At the PBE level, a neutral missing nickel atom in awaruite (Ni3Fe) (Fe-rich limit, 32-atom supercell) shows a formation energy of 1.5 eV.

According to SevenNet-0 (machine-learned potential), neutral antisite titanium on the strontium sublattice in cubic SrTiO3 (40-atom host supercell, chemical potentials taken from the elemental phases) has a formation energy of 4.6 eV.